## aqueous etching of the Hf-O bond in a Hf(OH)3-OTi(OH)3 cluster modelling doped or mixed HfO2 by HF assisted by H3O⁺, pathway with the new ligand coordinating to the metal first, 3 additional explicit waters, preformed etchant complex at 1 mol/L
ωB97M-V/SMD//B3LYP-D4 results
remark: this method missed its lab check; includes the metal's uptake of water; the metal may hold too few waters; forms with a further bridge, which can be much lower, were left out
ΔEel of INT2 vs. separated reactants (scissile bond intact, new non-aqua ligand on the metal): -221.5 kJ/mol
electronic energy ΔE of the third TS (rupture of the Hf–O bond) measured from the isolated reactants: -164.9 kJ/mol